Hf<sub>2</sub>O<sub>8</sub>TiZr (space group #111) / GGA-PBEsol (remark: doubtful: the cell and its end members may not have kept one structure) / energy of mixing ΔE<sub>mix</sub> (reference states: Hf<sub>3</sub>ZrO<sub>8</sub> and Ti<sub>3</sub>ZrO<sub>8</sub>, both in space group P-42m) -30.88 meV/atom